DFT results

tetragonal HfO2:Ti (P42/nmc, Ti at 18.8% of cations), fully relaxed, single Hf26Ti6O64 SQS by DFT-r2SCAN (remark: the same calculation in r2SCAN+rVV10 missed its lab check; the tetragonal cell is distorted, and is tetragonal only on average; the cell is held, and may deform if free) → mean static k value at fixed strain 30.8, minimum principal value of the static relative permittivity tensor at fixed strain 18.6, intermediate principal static dielectric constant at constant strain 35.9, largest principal static dielectric constant at fixed strain 38.1
hcp Ru(10-10) roughened by 0.75 monolayer of its own atoms on random lattice sites, mean of 2 samples, cut with its top layer 0.78 Å above the next, 92 Å² surface cell by DFT-r2SCAN (remark: not checked against measurements) → share of surface-reflected electrons that conserve k∥ 0.36, interband reflection fraction for electrons 0.57
polar orthorhombic HfO2 (space group 29) with cation-site La at 12.5% and compensating O vacancies on 3.12% of the O sublattice, (111) thin film under 0% epitaxial strain, equal biaxial, one Hf28La4O62 SQS supercell, single-domain, Cartesian 1 along the longest lattice vector of the polar cell, 3 along +P with fluorite as the zero of polarization by DFT (LDA) (remark: not checked against measurements; the polar phase is strongly distorted) → stress-form piezoelectric constant (e33) -0.22 C/m², stress-form piezoelectric constant (e31) -0.42 C/m², stress-form piezoelectric constant (e32) -0.92 C/m², stress-form piezoelectric constant (e15) 0.25 C/m², stress-form piezoelectric constant (e24) 0.77 C/m²
c-elemental silicon, Ga-Fe pair (Ga_Si–Fe_i), charge +1, spin 2, about Cs symmetry, nucleus: Fe with 1 Ga at 2.43 Å and 9 Si at 2.46 to 2.89 Å, part of the defect and with the most spin by DD-PBE0 on HSE06 geometries → spin density integrated over the atom's Voronoi cell 2.786 electrons
amorphous SiO2 with 4.1 OH per 100 Å² of surface, reaction O-H* + Ru(dmbd)(CO)3 → O-Ru(CO)3(dmbd·H)* (Ru(dmbd)(CO)3 = tricarbonyl(2,3-dimethylbutadiene)ruthenium) at a full inhibitor layer of trimethoxy(propyl)silane (bound by Si(nPr)(OMe)3 + H* → SiC5H13O2* + CH4O; 2.8 per nm²), less one molecule per cell,, 1.45 nm² periodic slab model by ωB97M-V//r²SCAN+rVV10 (remark: not checked against measurements; one patch of a glass that a learned potential made; the slab has a lower form) → reaction energy from the separated reactants to the adsorbed products 0.12 eV
fluorinated α-phase Al2O3(0001) with 15.3 F per square nanometre, reaction Al* + 3 F* + 2 SiI4(g) → Al vacancy + AlFI2(g) + 2 SiFI3(g) at a top Al atom (originally bonded to 3 O and 3 F), in-plane supercell area: 1.37 nm2 by ωB97M-V//r²SCAN+rVV10 (remark: r2SCAN+rVV10 missed its lab check on which materials etch) → overall reaction energy per removed atom 4.17 eV
fluorinated β-Ga2O3 (010) surface with an F coverage of 11.6 nm⁻², ligand transfer F* + AlCl(CH3)2 → CH3* + AlFCl(CH3), which hands CH3 to a top Ga atom (originally bonded to 3 F and 2 O), in-plane supercell area: 1.37 nm2 by r²SCAN+rVV10 (remark: the saddle covers only a later part of the step; the saddle may be that of another motion; the surface is metastable, as it has a lower form) → zero-point energy correction to the activation barrier, measured from the initial state of the path -0.01 eV, ZPE correction to the transition-state energy (vs. separated reactants) 0.05 eV
MoOI3 adsorbed on the Si-terminated (10-11) surface of hexagonal MoSi2 by rev-vdW-DF2 (remark: this method missed its lab check; the surface itself rearranges) → E_ads (negative if bound) -3.72 eV, formation energy w.r.t. Mo(s) + HI(g) + H2O(g) + H2(g) -4.46 eV